Calculated properties

Calculations on La-P co-doped m-Hf$_{0.5}$Zr$_{0.5}$O$_{2}$ (P21/c), 9.38 cat% La and 9.38 cat% P (stress-free, Hf$_{13}$Zr$_{13}$La$_{3}$P$_{3}$O$_{64}$ SQS supercell, one configuration) with r²SCAN yield a direction-averaged clamped-strain static permittivity of 22.6, an ε$_{min}$^S (static, smallest principal value) of 18.6, an intermediate principal component of the static permittivity tensor (clamped) of 21.9 and a highest principal static relative permittivity at constant strain of 27.3.
Calculations on perovskite BaTiO3 with 1 Na for Ba and 1 Nb for Ti in 8 formula units (one quasi-random cell, stress-free, space group R3m, pseudocubic axes a ≤ b ≤ c, single domain at 0 K and fixed strain) with GGA-PBEsol (remark: the same calculation in r2SCAN+rVV10 missed its lab check; the cell is polar, so this may be a frozen ferroelectric's response) yield an average static permittivity ⟨ε$_{s}$⟩ of 71.4, a static dielectric constant along a of 71.4, a static κ along the b axis of 71.4 and a static dielectric constant along c of 71.4.